amorphous SiO2 surface bearing 4.1 OH groups per nm², reaction O-[C4H12NSi]* + Ru(EtCp)2 → O-Ru(EtCp)* + [C4H12NSi]EtCp (Ru(EtCp)2 = bis(ethylcyclopentadienyl)ruthenium) at a full inhibitor layer of bis(dimethylamino)dimethylsilane (bound by SiMe2(NMe2)2 + H* → SiC4H12N* + C2H7N; 2.1 per nm²), in-plane cell area 1.45 nm², pressure of the gas 10 Pa / transition-state theory on optB88-vdW//r²SCAN+rVV10 (remark: not checked against measurements; from a constrained structure, not a true saddle; one patch of a glass that a learned potential made; the final products' energy is unknown; the slab has a lower form; with estimated vibrations) / log10 of the net rate per site in s⁻¹, ignoring competing reactions (150 °C) -40.8 / log10 of the net rate per site in s⁻¹, ignoring competing reactions (250 °C) -33.6 / log10 of the net rate per site in s⁻¹, ignoring competing reactions (350 °C) -28.7